Calculations on the Mg5Zn4 (100) surface (space group I4/mmm) (slab thickness = 17.5 Å) with r²SCAN yield a ⟨dNN⟩ of 2.766 Å, a slab thickness between the outermost nuclei of 16.48 Å and a minimum interatomic distance of 2.581 Å.
Calculations on the Ti6Ga2As (10-10) surface (space group P-62m) (slab thickness = 12.1 Å) with r²SCAN yield an E_vac − EF of 4.09 eV.
Calculations on a neutral missing Ga atom (v_Ga) (next to 2 As and 2 Sb) in Ga2Al6As5Sb3 (space group Cm) (32-atom host supercell) with r²SCAN yield an average outward relaxation of the first-neighbor shell around the defect of -0.191 Å and a max. displacement of host atoms of 0.338 Å.
Calculations on Cd2Zn4S3Se3 (space group P3m1) with DD-RSH-CAM yield a calculated widest DOS gap near the Fermi level EF of 2.216 eV and a calculated gap between the highest occupied and lowest unoccupied levels of 2.216 eV.
Calculations on Y4CoAg (space group C2/c) with r²SCAN (remark: doubtful: it includes the strain energy of another functional's geometry) yield a formation energy of -0.14 eV atom⁻¹.
Calculations on La2Ru4AlIn3B2 (space group I4mm) with GGA-PBEsol yield a volume per atom of 17.8 Å^3/atom.
Calculations on Au substituting for Co in Co2AlSi2 (space group P-3m1) (1 in 12) with DFT-LDA (remark: doubtful: it includes the strain energy of another functional's geometry) yield an energy of substitution of 2.06 eV.
With optB88-vdW, we obtain for Ta2V3Ni (space group R-3m) an electronic density of states near the Fermi level (within about 0.4 eV) of 1.147 states/eV per atom.
Calculations on Pd7In3 (space group C2/m) with r²SCAN yield a unit-cell edge length a of 14.48 Å, a b-axis lattice constant of 4.117 Å, a c lattice constant of 5.670 Å, a ρ of 11.11 g/cm³, a ⟨dNN⟩ of 2.750 Å and a lattice angle β of the conventional cell of 105.5 degrees.
Calculations on ScRuNiSi2 (space group I-4m2) with SevenNet-0 (machine-learned potential) yield a lowest q = 0 optical phonon frequency ν_opt (minus sign if imaginary) of 116.0 1/cm.
With r²SCAN+SOC, we obtain for the PtAg3 (100) surface (space group I4/mmm) (slab thickness = 8.1 Å) a γ_surf of 1.25 J/m2.
With DFT-LDA, we obtain for Ag substituting for Pt (next to 4 Co and 8 Fe) in Fe4CoPt3 (space group C2/m) (1 in 12) (remark: doubtful: the result may owe much to the strain of another method's geometry) an electronic density of states near the Fermi level (within about 0.4 eV) of 0.905 states/eV per atom and a spin polarization near the Fermi level of -44.73 %.
Calculations on the (001) surface of Ag8Al (space group I4/mmm) (4.1 Å film) with HSE yield a calculated band-gap energy of 0.00 eV.
With vdW-DF2, we obtain for the (110) surface of RhPtNi2 (space group P4mm) (5.7 Å film) a magnetic moment per atom of 0.46 μB per atom.
With r²SCAN, we obtain for Ti2TaP (space group Cmcm) an electronic density of states near the Fermi level (within about 0.4 eV) of 0.649 states/eV per atom, a Voigt–Reuss–Hill shear modulus of 96.57 GPa, a Young's modulus E in the Hill approximation of 246.1 GPa, a Poisson's ratio (Voigt–Reuss–Hill average) of 0.274, a longitudinal acoustic velocity (polycrystalline average) of 6.124 km/s and a shear sound speed (polycrystalline) of 3.416 km/s.
With HSE, we obtain for the HfFeP (100) surface (space group Pnma) (slab thickness = 12.4 Å) a calculated band-gap energy of 0.00 eV.
Calculations on the (010) surface of In2MnZr2S6 (space group C2/m) (10.9 Å film) with HSE (remark: not the ground state) yield an E_vac − E_CBM of 4.13 eV.
Calculations on the (100) surface of YbCuAs2 (space group P4/nmm) (9.7 Å film) with r²SCAN (remark: doubtful) yield a γ_surf of 1.11 J/m2.
Calculations on a neutral Pd vacancy (12-fold site) in La2Pd5Si2 (space group P4/mmm) (36-atom cell) with HSE yield an electronic density of states near the Fermi level (within about 0.4 eV) of 0.367 states/eV per atom.
With GGA-PBEsol, we obtain for the L12 TiRh3 (111) surface (slab thickness = 13.2 Å) an electronic density of states near the Fermi level (within about 0.2 eV) of 1.024 states/eV per atom.
With GGA-PBEsol, we obtain for FeCu3PtPd4 (space group Fmm2) a magnetic moment per atom of 0.47 μB per atom.
With r²SCAN, we obtain for TiVWCo9 (space group R3m) an electronic density of states near the Fermi level (within about 0.4 eV) of 0.881 states/eV per atom.
Calculations on CsMgTlF4 (space group I4mm) with r²SCAN (remark: doubtful) yield a conduction-band effective mass of 0.66 m0.
With r²SCAN+SOC, we obtain for NbPt6In (space group P4/mmm) an electronic density of states near the Fermi level (within about 0.4 eV) of 0.349 states/eV per atom.
With HISS, we obtain for the (10-10) surface of TiNb2Ru3 (space group P-3m1) (3.8 Å film) a calculated band-gap energy of 0.00 eV.
Calculations on a Sb-on-Se substitution (Sb_Se) in stannite Cu2ZnGeSe4 (space group I-42m) (1 of 16 replaced) with HSE yield a calculated gap between the highest occupied and lowest unoccupied levels of 0.000 eV.
With HSE, we obtain for Li4Ba4Bi3Sb (space group I4mm) a calculated band-gap energy of 0.70 eV.
With HSE, we obtain for a neutral missing C atom (v_C) (next to 6 Nb) in Nb2WAlC2 (space group P63mc) (48-atom host supercell) an electronic density of states near the Fermi level (within about 0.4 eV) of 0.325 states/eV per atom.
With r²SCAN, we obtain for the (10-10) surface of Zr6CuTe2 (space group P-62m) (13.1 Å film) an electronic density of states near the Fermi level (within about 0.2 eV) of 1.121 states/eV per atom.
With r²SCAN, we obtain for a neutral Ga-on-P antisite (next to 4 In) in In2GaP3 (space group Pmn21) (24-atom cell, from the pure elements) (remark: doubtful) a defect formation enthalpy ΔHf of 2.39 eV.
Calculations on Pd substituting for Sb (site 2 of 2) in GeSb2Te4 (space group R3m) (1 in 8) with HSE (remark: doubtful: the moment doesn't fit the electron count, so bands are partly filled on this k-mesh) yield a calculated gap between the highest occupied and lowest unoccupied levels of 0.000 eV, a net magnetic moment of the simulation cell (spin only) of 1.5 μ_B and a highest spin magnetic moment among all atomic sites of 0.574 μ_B.
With optB86b-vdW, we obtain for N substituting for C (next to 1 Si and 3 Ti) in WTiSi3C5 (space group P3m1) (1 in 20) (remark: doubtful: it includes the strain energy of another functional's geometry) an energy of substitution of -2.79 eV.